Simulation summary

Crystal; Space group; Method; Splitting of the top two valence bands [eV]
KLaSiTe4; No. 4; r2SCAN+rVV10; 0.10
C10H12IN3O; No. 2; r2SCAN+rVV10; 0.05
Ba8In8O19; No. 8; r²SCAN; 0.02
Ba3InSb3; No. 62; r2SCAN+rVV10; 0.00
CsK2BiCl6; No. 15; r2SCAN+rVV10; 0.00
RhF3; R-3c; r²SCAN; 0.34
C5H9N3O2; No. 14; r2SCAN+rVV10; 0.00
C10H10N2NiS8; No. 14; r2SCAN+rVV10; 0.24
Sr3YCoO6; R-3c; r2SCAN+U; 0.18
Cs2LiCuCl4; No. 70; r2SCAN+rVV10; 0.00
AgTaS3; No. 62; r²SCAN; 0.00
Ag2MgSiSe4; No. 121; r2SCAN+rVV10; 0.00
ordered Na0.5Li0.5Cl; No. 123; r²SCAN; 0.00
Ca4PSe2Br; No. 10; r2SCAN+rVV10; 0.13
SrTiF6; No. 148; r²SCAN; 0.00
Ca3TeO4Br2; No. 38; r²SCAN; 0.31
CsNd2Ag3Te5; No. 63; r2SCAN+rVV10; 0.07
Rb3NpO4(OH)2·H2O; P21/c; r²SCAN; 0.00
C12H10FN3O; No. 4; r2SCAN+rVV10; 0.02
Ca2CeCl8; No. 12; r2SCAN+rVV10; 0.03
SrGeWO6; No. 149; r²SCAN; 0.00
BiAlO3; P21/c; r²SCAN; 0.00
krieselite (Al2GeO4F2); -; r²SCAN; 0.00
Sr2ZnSbN; No. 11; r2SCAN+rVV10; 0.59